compound; space group; case; functional; remark; result; lab value
AlN2Ta; P3m1; -; PBEsol; -; lowest optical phonon at the zone centre (negative if imaginary) 151.2 cm⁻¹; -
GaMgScSe4; P222; -; PBEsol; -; bulk modulus 34 GPa; -
MgMn2Se6Zn3; P-62m; -; BLYP; -; net moment 0.83 μB/atom; -
Sr2Ag2SeTeF2; P4mm; K substituting for Sr (site 1 of 2), 1 in 8; HSE06; -; calculated gap between filled and empty levels 0.000 eV; -
Pb4Se5Sn (100); C2/m; 12.4 Å film; r²SCAN+rVV10; -; electron affinity 3.75 eV; -
HfSTe3W; Cm; -; r²SCAN+rVV10; -; energy of formation -0.54 eV/atom; -
ZrNi5As; P4/mmm; Sn substituting for As, 1 in 4; r2SCAN; -; "lattice constant a 3.750 Å; lattice constant c 6.644 Å; mean distance from the doped site to its 8 nearest neighbours 2.476 Å; change in volume per atom 2.220 %"; -
Cu6Pt5; P1; neutral B interstitial, 33-atom cell; r2SCAN; -; density of states within about 0.4 eV of the Fermi level 0.541 states/eV per atom; -
Pd2SiYb (010); Pnma; 10.3 Å film; HSE06; -; density of states within about 0.2 eV of the Fermi level 0.383 states/eV per atom; -
FeNi2 (110); I4/mmm; 3.5 Å film; r²SCAN+rVV10; doubtful: it includes the strain energy of another functional's geometry; surface energy 2.75 J/m2; -
Al6Au2Ba2Si3; I4mm; -; vdW-DF2; -; density of states within about 0.4 eV of the Fermi level 0.324 states/eV per atom; -
12H-cadmium diiodide; P-3m1; -; N12; doubtful: it includes the strain energy of another functional's geometry; energy of formation -0.54 eV/atom; CdI2 (hexagonal): formation enthalpy = -203.3 kJ/mol (298 K)
Al3La3Si2Zn; P-62m; -; PBEsol; without LO-TO splitting; top optical phonon 275 cm-1; -
InScSe3Zn (110); Cmcm; 3.7 Å film; vdW-DF; -; calculated band gap 1.25 eV; -
CaClO2Y (010); C2/m; 3.9 Å film; LDA; -; electron affinity 2.45 eV; -
GeSiSn2 (110); I-42d; 6.4 Å film, hydrogen-capped; rev-vdW-DF2; -; calculated smallest direct gap 1.454 eV; -